Task: estimate the r2SCAN+rVV10 result for one He atom on free-standing monolayer 1H-WSe2 with one Se vacancy in the upper face (remark: r2SCAN+rVV10 missed its lab check on the few such cases measured).
Answer: energy at the top of the permeation barrier, measured from the gas-phase level 5.10 eV, adsorption energy in the physisorption well on the upper side, negative if bound -0.022 eV and permeation barrier measured from the upper-side physisorbed state 5.12 eV

Q: What does rev-vdW-DF2 on r2SCAN+rVV10 geometries give for one O₂ molecule on free-standing graphene with an O_4V_2 defect (a divacancy whose 4 rim atoms are O) (remark: r2SCAN+rVV10 missed its lab check on the few such cases measured; partly strain, at r2SCAN+rVV10's lattice constant)?
A: The energy at the top of the permeation barrier, measured from the gas-phase level is 3.74 eV and the activation energy for permeation from the physisorbed state is 3.91 eV.

Task: estimate the rev-vdW-DF2 on r2SCAN+rVV10 geometries result for one Xe atom on free-standing monolayer h-BN with a 13-atom hole (the three rings about one B) whose 9 rim atoms each carry one H (remark: r2SCAN+rVV10 missed its lab check on the few such cases measured; partly strain, at r2SCAN+rVV10's lattice constant; only a gas that has settled in a well meets a barrier).
Answer: energy at the top of the permeation barrier, measured from the gas-phase level -0.087 eV

Q: What does r2SCAN+rVV10 give for a single Ar atom on suspended graphene containing a Stone–Wales defect (remark: r2SCAN+rVV10 missed its lab check on the few such cases measured; bonds of the sheet break open)?
A: The energy at the top of the permeation barrier, measured from the gas-phase level is 14.22 eV and the activation energy for permeation from the physisorbed state is 14.33 eV.

Task: estimate the rev-vdW-DF2 on r2SCAN+rVV10 geometries result for one O2 molecule on free-standing monolayer 1H-MoS2 with two S vacancies, one in each face and as close as they can be (remark: r2SCAN+rVV10 missed its lab check on the few such cases measured; one such state, which may not be the lowest).
Answer: dissociative adsorption energy E_ads,diss, referenced to the gas-phase molecule -8.51 eV